First-principles data

Task: estimate the HSE06 on r2SCAN geometries result for a Ga atom (bonded to 5 O; 3.70 Å from the defect) at an O vacancy holding two H (charge +2; as one H on metal and a hydroxyl; the missing O was bonded to 3 Ga; nearest metals Ga at 1.8 Å, Ga at 1.9 Å, Ga at 2.3 Å, Ga at 3.0 Å and Ga at 3.7 Å) in amorphous form of Ga2O3 (remark: such values missed their lab check; a learned potential made the glass; the sign means little, as η is near 1).
Answer: ⁷¹Ga quadrupole coupling constant (C_Q) 17.4 MHz

Q: What does LAK on r2SCAN geometries give for a Ga atom (bonded to 5 O; 3.82 Å from the defect) at interstitial H (charge -1; as a hydroxyl; nearest metals Zn at 2.5 Å, Ga at 2.5 Å, Ga at 2.5 Å, Ga at 2.6 Å and Ga at 2.8 Å) in a-Ga-Zn-O (cation ratio Ga:Zn = 5:1) (remark: such values missed their lab check; a learned potential made the glass; metals trap two of the electrons; includes a lasting rearrangement of the glass)?
A: The ⁷¹Ga quadrupole coupling constant (C_Q) is 11.5 MHz.

Q: What does HSE06 on r2SCAN geometries give for a Ga atom (bonded to 5 O; 2.77 Å from the defect) at an O vacancy holding one H (charge +1; as H on metal; the missing O was bonded to 1 In and 2 Ga; nearest metals Ga at 1.7 Å, In at 2.2 Å, Ga at 2.8 Å, Ga at 3.0 Å and Ga at 3.3 Å) in a-In-Ga-O (cation ratio In:Ga = 1:5) (remark: such values missed their lab check; a learned potential made the glass; includes a lasting rearrangement of the glass)?
A: The ⁷¹Ga quadrupole coupling constant (C_Q) is -26.4 MHz.

Task: estimate the HSE06 on r2SCAN geometries result for a Ga atom (bonded to 4 O; 3.76 Å from the defect) at interstitial H (charge -1; as H on metal; nearest metals Ga at 1.7 Å, Ga at 1.8 Å, Zn at 2.7 Å, Zn at 3.0 Å and Ga at 3.1 Å) in amorphous Ga-Zn oxide (Ga:Zn = 2:1) (remark: such values missed their lab check; a learned potential made the glass; usually not the lowest form at this charge).
Answer: ⁷¹Ga quadrupole coupling constant (C_Q) -18.9 MHz